Simulation summary

SOCl2 on 2×1-reconstructed Si0.5Ge0.5(100) with both atoms of each dimer capped by one H, non-dissociative adsorption, θ = 0.82 nm⁻²; r²SCAN+rVV10 (remark: one random arrangement of the alloy; at best metastable, as a reacted form is lower in r2SCAN+rVV10); shortest nonbonded distance from adsorbate S to surface H 2.78 Å; largest change in S-O bond length on adsorption 0.005 Å; largest change in S-Cl bond length on adsorption 0.004 Å